Simulation summary

| compound | case | functional | remark | result |
|---|---|---|---|---|
| non-crystalline SiO2 with 4.1 surface OH groups per square nanometer | reaction O-H* + AlMe2(OiPr) → O-AlMe2* + iPrOH (AlMe2(OiPr) = isopropoxodimethylaluminium) at a full inhibitor layer of (dimethylamino)trimethylsilane (bound by SiMe3(NMe2) + H* → SiC3H9* + C2H7N; 2.8 per nm²), less one molecule per cell,, 1.45 nm² cell, gas at 10 Pa | transition-state theory on HSE06-D3(BJ)//r2SCAN+rVV10 | not checked against measurements; from a constrained structure, not a true saddle; one patch of a glass that a learned potential made; the slab has a lower form; the true top may be higher; with estimated vibrations | common logarithm of the net per-site reaction rate in s⁻¹ at 150 °C, competition from other reactions ignored 4.3; common logarithm of the net per-site reaction rate in s⁻¹ at 250 °C, competition from other reactions ignored 3.7; common logarithm of the net per-site reaction rate in s⁻¹ at 350 °C, competition from other reactions ignored 2.7 |
| bare Ru(10-10) surface | reaction MoO2Cl2 → MoOCl2* + O*, 0.92 nm² cell, gas at 10 Pa | transition-state theory on rev-vdW-DF2//r2SCAN+rVV10 | this method missed its lab check on sticking probabilities; a higher saddle may lie on the way; its electronic state is in doubt; r2SCAN+rVV10's magnetism here may be an artefact; the product can fall back, so it assumes a further step that takes 1 s; with estimated vibrations | common logarithm of the net per-site reaction rate in s⁻¹ at 150 °C, competition from other reactions ignored -5.3; common logarithm of the net per-site reaction rate in s⁻¹ at 250 °C, competition from other reactions ignored -4.3; common logarithm of the net per-site reaction rate in s⁻¹ at 350 °C, competition from other reactions ignored -3.5; common logarithm of the net per-site reaction rate in s⁻¹ at 450 °C, competition from other reactions ignored -3.0 |